r²SCAN predicts that Ca2Cu5Zn5 [Pmmm, No. 47] has a Cu 3d electron count per atom (filled states) of 9.8, an EF-referenced center of mass of the occupied Cu 3d partial DOS of -3.16 eV, a Zn 3d electron count per atom (filled states) of 10 and an EF-referenced center of mass of the occupied Zn 3d partial DOS of -7.57 eV.

r2SCAN+rVV10 gives Cs3Pu2HfTe6 [C2/m] a Te 5s electron count per atom (filled states) of 1.7, an EF-referenced center of mass of the occupied Te 5s partial DOS of -11.64 eV, a Te 5p electron count per atom (filled states) of 4.7 and an EF-referenced center of mass of the occupied Te 5p partial DOS of -3.11 eV.